| compound | space group | theory | result |
|---|---|---|---|
| hexagonal BaRuO₃ (barium ruthenate) | No. 194 | r2SCAN | mean surface energy of the equilibrium shape 0.71 J/m²; share of the equilibrium shape on its main form of face 70 %; flatness of the equilibrium shape 1; elongation of the equilibrium shape 2.35; sphericity of the equilibrium shape 0.85; formation energy of a 5 nm particle -1.925 eV per atom |
| NbSe2I2 | C2/m | r2SCAN+rVV10 | mean surface energy of the equilibrium shape 0.20 J/m²; share of the equilibrium shape on its main form of face 44 %; flatness of the equilibrium shape 2.11; elongation of the equilibrium shape 1.06; sphericity of the equilibrium shape 0.84; formation energy of a 5 nm particle -0.621 eV per atom |
| triclinic CaGe₂O₅ | - | r2SCAN | mean surface energy of the equilibrium shape 0.89 J/m²; share of the equilibrium shape on its main form of face 43 %; flatness of the equilibrium shape 1.85; elongation of the equilibrium shape 1.14; sphericity of the equilibrium shape 0.85; formation energy of a 5 nm particle -2.131 eV per atom |
| Sc4Zr11GeS30 | C2/m | r2SCAN | mean surface energy of the equilibrium shape 0.21 J/m²; share of the equilibrium shape on its main form of face 65 %; flatness of the equilibrium shape 5.58; elongation of the equilibrium shape 1.01; formation energy of a 5 nm particle -1.676 eV per atom |
| tetragonal Gd₂Bi₄O₉ | No. 87 | r2SCAN | mean surface energy of the equilibrium shape 0.21 J/m²; share of the equilibrium shape on its main form of face 77 %; flatness of the equilibrium shape 1; elongation of the equilibrium shape 4.04; formation energy of a 5 nm particle -2.055 eV per atom |
| orthorhombic CsBa₁₂O₁₂ | No. 69 | r2SCAN+rVV10 | mean surface energy of the equilibrium shape 0.20 J/m²; share of the equilibrium shape on its main form of face 68 % |
| trigonal KYHf₂Te₂O₁₂ | No. 147 | r2SCAN | mean surface energy of the equilibrium shape 0.61 J/m²; share of the equilibrium shape on its main form of face 50 %; flatness of the equilibrium shape 3.14; elongation of the equilibrium shape 1; sphericity of the equilibrium shape 0.73; formation energy of a 5 nm particle -2.372 eV per atom |
| rhombohedral Tl₃Si₂₆ | No. 160 | r2SCAN+rVV10 | mean surface energy of the equilibrium shape 0.72 J/m²; share of the equilibrium shape on its main form of face 67 %; flatness of the equilibrium shape 4.06; elongation of the equilibrium shape 1; formation energy of a 5 nm particle 0.214 eV per atom |